Simulation summary

## Gd<sub>5</sub>Ru<sub>2</sub> in C2/c, #15
r²SCAN results
remark: metallic, and in good metals electrons carry most of the heat
bulk over shear modulus: 2.64
longitudinal sound speed: 3.19 km/s
transverse sound speed: 1.60 km/s
mean sound speed: 1.79 km/s
Debye temperature: 179 K
minimum lattice thermal conductivity: 0.40 W/(m K)

## MgIn<sub>2</sub>Ga<sub>4</sub> in Cmmm, #65
r²SCAN results
mean Bader basin volume (Mg): 6.5 Å³
mean Bader basin volume (In): 25.0 Å³
mean Bader basin volume (Ga): 21.7 Å³

## Rb<sub>4</sub>MgU<sub>3</sub>O<sub>12</sub> in Im-3m, #229
r²SCAN results
electrons per atom (filled shells, O 2p): 4.7
band centre from the valence band top (filled shells, O 2p): -1.71 eV

## Rb<sub>4</sub>Cd<sub>2</sub>PbGe in Amm2, #38
r2SCAN shifted to the HSE06 gap results
refractive index at 589 nm (along a): 4.49
refractive index at 589 nm (along b): 2.43
refractive index at 589 nm (along c): 4.70